First-principles data

Task: estimate the RPBE result for Al diffusion along the Σ17 (530)[001] symmetric tilt grain boundary in bcc Mo (remark: the same calculation in r2SCAN missed its lab check).
Answer: segregation energy relative to the most stable site in bulk Mo (negative = favourable) -0.13 eV

Task: estimate the CCSD(T)//ωB97X-D3(BJ) result for the gas-phase dissociation Hdmamp → CH3C(CH2)(CH3)OH + NMe2 (parent molecule: 1-dimethylamino-2-methyl-2-propanol) (remark: not checked against measurements).
Answer: bond dissociation energy at 0 K 3.41 eV

Task: estimate the rev-vdW-DF2 result for the band of the C-C stretch of CH bonded to two C and Hf (2 modes per cell) at the reacting site after the step O-H* + (O)2Hf(C5H5)(NMe2)* → (O)3Hf(C5H5)* + HNMe2 (earlier: HfCp(NMe2)3 binds at O-H and loses NMe2 as HNMe2, then the grafted group loses NMe2 as HNMe2 to another O-H) on SiO2 (amorphous, surface OH: 4.1 nm⁻²) (1.5 nm² cell) (remark: such values missed their lab check in r2SCAN+rVV10; one small patch, and a learned potential made the glass; the product may have lower forms).
Answer: ω_harm (intensity-weighted mean) 1358 1/cm

Q: What does r2SCAN+rVV10 give for the (01-12) surface of α (corundum, R-3c) Ga2O3 (with water at a chemical potential of -1.0 eV from a free molecule's energy at 0 K, lowest termination found) (remark: not checked against measurements)?
A: The Γ_H2O is 11.3 H2O per nm².